Formula, Space group, System, Functional, Remark, Result
IrMnS4, P21/c, -, WC, doubtful, density of states within about 0.4 eV of the Fermi level 0.155 states/eV per atom
trigonal ordered Hf0.5Zr0.5N, P3m1, -, r2SCAN, -, density of states within about 0.4 eV of the Fermi level 0.247 states/eV per atom
tetragonal Al8Mn4Sc, I4/mmm, -, PBEsol, -, density of states within about 0.4 eV of the Fermi level 0.660 states/eV per atom
AlB7N6As2, Pm, -, optB88-vdW, -, density of states within about 0.4 eV of the Fermi level 0.128 states/eV per atom
monoclinic ordered WGe0.5Si1.5, Pm, uniaxial strain ∥ [001]: +3%, r²SCAN+rVV10, -, density of states within about 0.4 eV of the Fermi level 0.130 states/eV per atom
trigonal Al2Nb3Mo3C4, P-3m1, uniaxial strain ∥ [11-20]: -1%, LAK, -, "density of states within about 0.4 eV of the Fermi level 0.481 states/eV per atom; energy relative to the unstrained cell 1.383 meV/atom; uniaxial stress, positive in tension -3.335 GPa"
TaNbN2, Pm, -, r²SCAN+rVV10, -, density of states within about 0.4 eV of the Fermi level 0.119 states/eV per atom
monoclinic Ti2W2SSe7, Pm, -, r2SCAN, -, density of states within about 0.4 eV of the Fermi level 0.214 states/eV per atom
SiSe2, Pa-3, on the lattice of SiS2, PBEsol, -, density of states within about 0.4 eV of the Fermi level 0.260 states/eV per atom
trigonal Co7Ge2Si2, P3m1, biaxially strained by +2% in the (10-10) plane, optB88-vdW, -, density of states within about 0.4 eV of the Fermi level 1.045 states/eV per atom; spin polarisation near the Fermi level -12.64 %; largest spin moment on one atom 0.582 μB
TaW2MoS8, Pmm2, -, PBEsol, -, density of states within about 0.4 eV of the Fermi level 0.216 states/eV per atom
W3Mo2Si10, Fmmm, +1.2% shear strain between [100] and [001], r2SCAN, -, density of states within about 0.4 eV of the Fermi level 0.097 states/eV per atom; energy relative to the unstrained cell 0.941 meV/atom; shear stress 1.894 GPa
trigonal Al9Cu2Ni2Ti2, P3m1, applied [0001]–[11-20] shear of +2.25%, r2SCAN, -, density of states within about 0.4 eV of the Fermi level 0.447 states/eV per atom; energy relative to the unstrained cell 1.658 meV/atom; shear stress 1.530 GPa
CoNi4Si10, R-3m, +1% uniaxial strain along [0001], LDA, -, "density of states within about 0.4 eV of the Fermi level 0.223 states/eV per atom; energy relative to the unstrained cell 1.059 meV/atom; uniaxial stress, positive in tension 2.539 GPa"
monoclinic FeTi4S8, C2/m, at 10 GPa, PBEsol, -, density of states within about 0.4 eV of the Fermi level 0.416 states/eV per atom
HfW3Se8, P1, -, SCAN, -, density of states within about 0.4 eV of the Fermi level 0.478 states/eV per atom